Computed values

With r2SCAN+rVV10, we obtain for a neutral Ni vacancy (site 1 of 4) in MoNi9Ga2 (P4/mmm) (48-atom cell, from the pure elements) a formation energy E_f of 1.89 eV.
With GGA-PBEsol, we obtain for a neutral Si vacancy in Mg2Si (P4/nmm) (24-atom cell, Mg-rich) a formation energy E_f of 0.80 eV.
Calculations on the point defect V_{Ni}⁰ (site 1 of 3) in Mg₂LaNi₉ (No. 166) (36-atom cell, from the pure elements) with GGA-PBEsol yield a formation energy E_f of 1.70 eV.
Calculations on a neutral S vacancy in Sc2SeS (P63/mmc) (32-atom cell, from the pure elements) with SOGGA (remark: doubtful: it includes the strain energy of another functional's geometry) yield a formation energy E_f of 4.73 eV.
Calculations on the point defect V_{Ni}⁰ in NbNiSn (No. 216) (24-atom cell, from the pure elements) with HSE (remark: doubtful: it includes the strain energy of another functional's geometry) yield a formation energy E_f of 0.83 eV.
With r2SCAN+SOC, we obtain for the point defect V_{Sc}⁰ (13-fold site) in Sc₈Te (No. 189) (27-atom cell, Te-rich) (remark: doubtful: it includes the strain energy of another functional's geometry) a formation energy E_f of 2.16 eV.
With GGA-PBEsol, we obtain for a neutral Te vacancy (site 3 of 3) in Pb6SeTe5 (Pmmm) (24-atom cell, from the pure elements) a formation energy E_f of 2.08 eV.
With r²SCAN, we obtain for the point defect Vac_{W}⁰ in ZrV₄W (No. 216) (24-atom cell, from the pure elements) a formation energy E_f of 4.78 eV.
Calculations on the point defect V_{Ir}⁰ in SrIr₂B₂ (No. 70) (30-atom cell, from the pure elements) with GGA-PBEsol yield a formation energy E_f of 3.08 eV.
Calculations on the point defect V_{La}⁰ (site 5 of 5) in La₁₄InSn (No. 123) (32-atom cell, from the pure elements) with r²SCAN yield a formation energy E_f of 1.16 eV.
Calculations on a neutral Zn vacancy in Cd3ZnS2Te2 (Pm) (32-atom cell, from the pure elements) with optB88-vdW (remark: doubtful: it includes the strain energy of another functional's geometry) yield a formation energy E_f of 2.14 eV.
Calculations on the point defect V_{Si}⁰ in LuFe₂Si₂ (No. 139) (25-atom cell, from the pure elements) with MACE-MPA-0 (machine-learned potential) yield a formation energy E_f of 3.41 eV.
Calculations on the point defect Ag_{Ni}⁰ (site 3 of 3) in La₂Ni₄AgP₃ (No. 115) (30-atom cell, from the pure elements) with GGA-PBEsol yield a formation energy E_f of 1.18 eV.
Calculations on the point defect Cdᵢ⁰ in Cs₂Cd₂SPo₂ (No. 12) (28-atom cell, from the pure elements) with SCAN+rVV10 (remark: doubtful: it includes the strain energy of another functional's geometry) yield a formation energy E_f of 1.35 eV.
With GAM, we obtain for the point defect Co_{Pt}⁰ in Co₂PtNi (No. 123) (32-atom cell, from the pure elements) (remark: doubtful: it includes the strain energy of another functional's geometry) a formation energy E_f of 0.24 eV.
With GGA-PBEsol, we obtain for the point defect V_{Y}⁰ (14-fold site) in Y₉In₃O₂ (No. 164) (28-atom cell, from the pure elements) a formation energy E_f of 1.43 eV.
With HSE, we obtain for a neutral Cd interstitial in BaCaCdSb2 (Cmc21) (30-atom cell, from the pure elements) (remark: doubtful: it includes the strain energy of another functional's geometry) a formation energy E_f of 1.28 eV.
With vdW-DF2, we obtain for a neutral Ti-on-Ir antisite in ZrTiIr2Co2Zn2 (P-4m2) (32-atom cell, from the pure elements) (remark: doubtful: it includes the strain energy of another functional's geometry) a formation energy E_f of 2.41 eV.
With r²SCAN, we obtain for a neutral Cr vacancy in W3Cr2N5 (P-6m2) (40-atom cell, from the pure elements) (remark: doubtful: the cells may be in different spin or electronic states, so their differences needn't come from the stated change) a formation energy E_f of -2.05 eV.
With HSE, we obtain for the point defect S_{Nb}⁰ (site 1 of 2) in Nb₆InS₈ (No. 143) (30-atom cell, from the pure elements) (remark: doubtful: it includes the strain energy of another functional's geometry) a formation energy E_f of 3.96 eV.
Calculations on the point defect Agᵢ⁰ in Ca₂Pd₃AgAs₄ (No. 115) (40-atom cell, from the pure elements) with HSE (remark: doubtful: it includes the strain energy of another functional's geometry) yield a formation energy E_f of 1.62 eV.
Calculations on the point defect Vac_{Ga}⁰ (site 1 of 2) in V₁₂Ga₃Sn (No. 47) (32-atom cell, from the pure elements) with r2SCAN+SOC yield a formation energy E_f of 3.93 eV.
With r2SCAN+SOC, we obtain for the point defect V_{Cu}⁰ (next to 10 Cu and 2 Mo) in MoCu₅ (No. 167) (36-atom cell, Cu-rich) (remark: doubtful: it includes the strain energy of another functional's geometry) a formation energy E_f of 1.03 eV.
With PET-MAD-S 1.6 (machine-learned potential), we obtain for a neutral Sn vacancy in Ag2SnBiTe4 (P2/m) (32-atom cell, from the pure elements) a formation energy E_f of 1.21 eV.